Calculated properties

rock-salt MgO with 2 Be for Mg in 16 formula units, one quasi-random cell, (001) film at -1% biaxial strain, space group P1 / r2SCAN+rVV10 (remark: not checked against measurements) / mean bond distance around Be: 1.632 Å / shortest Be bond length: 1.597 Å / effective number of neighbours coordinating beryllium: 3 / largest deviation of Be from its ideal lattice site: 0.75 Å / mean bond distance around Mg: 2.074 Å / shortest Mg bond length: 1.978 Å
rocksalt MgO with 5 Mg replaced by Be in a supercell of 16 formula units, space group P1, single quasi-random configuration, relaxed stress-free cell / r2SCAN+rVV10 (remark: not checked against measurements) / mean bond distance around Be: 1.605 Å / shortest Be bond length: 1.508 Å / effective number of neighbours coordinating beryllium: 3.1 / largest deviation of Be from its ideal lattice site: 1.12 Å / mean bond distance around Mg: 2.070 Å / shortest Mg bond length: 1.935 Å
rocksalt MgO with 4 Mg replaced by Be in a supercell of 16 formula units, space group P1, single quasi-random configuration, relaxed stress-free cell / r2SCAN+rVV10 (remark: not checked against measurements) / mean bond distance around Be: 1.593 Å / shortest Be bond length: 1.548 Å / effective number of neighbours coordinating beryllium: 2.9 / largest deviation of Be from its ideal lattice site: 0.95 Å / mean bond distance around Mg: 2.079 Å / shortest Mg bond length: 1.969 Å
rocksalt MgO with 6 Mg replaced by Be in a supercell of 16 formula units, lowest-energy configuration found, zero stress, space group P1 / r2SCAN+rVV10 (remark: not checked against measurements; the rock-salt cell is probably only metastable; the rock-salt cell is far from its ideal form) / mean bond distance around Be: 1.665 Å / shortest Be bond length: 1.569 Å / effective number of neighbours coordinating beryllium: 3.7 / largest deviation of Be from its ideal lattice site: 1.04 Å / mean bond distance around Mg: 1.996 Å / shortest Mg bond length: 1.901 Å